{"compound": "Mo(110) slab with a p(2×1) array of O adatoms in threefold-coordinated hollows (½ monolayer)", "system": "intact adsorbed Si2H6, θ = 0.89 nm⁻²", "method": "r2SCAN on r2SCAN+rVV10 geometries", "remark": "partly dissociated, with a bond stretched by over 18%", "work function with the adsorbate [eV]": 5.07}
{"compound": "bare Ir(111)", "system": "adsorbed product of the step H2 → H* + H* (H2 dissociates at a bond to H), coverage 0.98 per nm²", "method": "r2SCAN on r2SCAN+rVV10 geometries", "remark": "the product may have lower forms", "work function with the adsorbate [eV]": 5.57}
{"compound": "Ru(0001)-(2×2) with 0.25 ML of O in hcp sites", "system": "reacted B2H6 (split into B2H5 (on Ru) and H (on Ru)), θ = 0.99 nm⁻²", "method": "r2SCAN on r2SCAN+rVV10 geometries", "remark": "other products may be lower", "work function with the adsorbate [eV]": 5.11}
{"compound": "clean (110)-oriented RuAl surface", "system": "reacted Cl2 (split into 2 × Cl (on Al and Ru)), θ = 1.00 nm⁻²", "method": "r2SCAN on r2SCAN+rVV10 geometries", "remark": "other products may be lower", "work function with the adsorbate [eV]": 4.86}